{"compound": "monoclinic hafnium dioxide", "system": "W-O pair (W_Hf–O_i), charge -1, spin 1/2, about C1 symmetry, nucleus: Hf with 8 O at 2.06 to 2.44 Å, 3.4 Å from the atom with the most spin", "method": "r²SCAN on HSE06 geometries", "remark": "hardly checked against measurements for such a metal; the isotropic part lacks core polarization", "isotropic hyperfine coupling constant of ¹⁷⁷Hf [MHz]": 26.5, "dipolar ¹⁷⁷Hf hyperfine coupling constant T (A∥ = a_iso + 2T) [MHz]": 0.56}